DFT results

Compound	Case	Method	Remark	Second-order elastic constant C44 [GPa]	Second-order elastic constant C55 [GPa]	Second-order elastic constant C66 [GPa]
polar orthorhombic Hf0.5Zr0.5O2 (space group 29) with cation-site Ba at 6.25% and compensating O vacancies on 3.12% of the O sublattice	one Hf15Zr15Ba2O62 quasi-random supercell as a single-domain (111) film, equibiaxial strain of 0%, Voigt axes set with 1 on the long axis and 3 on the polarization vector counted from the fluorite structure	r2SCAN+rVV10	not checked against measurements	87	81	106
polar orthorhombic ZrO2 (space group 29) with cation-site Sc at 12.5% and compensating O vacancies on 3.12% of the O sublattice	one Zr28Sc4O62 quasi-random supercell as a single-domain (001) film, equibiaxial strain of -2%, Voigt axes set with 1 on the long axis and 3 on the polarization vector counted from the fluorite structure	DFT (PBEsol)	not checked against measurements; the polar phase is strongly distorted	56	53	92
polar orthorhombic (Pca21) HfO2 with Na on 6.25% of the cation sites and compensating vacancies on 4.69% of the O sites	stress-free, one quasi-random Hf30Na2O61 cell, single domain, axis 1 the long one and 3 along the polarization as counted from fluorite	DFT (PBEsol)	not checked against measurements	68	64	86
polar orthorhombic ZrO2 (space group 29) with cation-site Y at 12.5% and compensating O vacancies on 3.12% of the O sublattice	one Zr28Y4O62 quasi-random supercell as a single-domain (001) film, equibiaxial strain of 0%, Voigt axes set with 1 on the long axis and 3 on the polarization vector counted from the fluorite structure	r2SCAN meta-GGA	not checked against measurements; a more distorted form of the stress-free polar phase is lower	71	65	96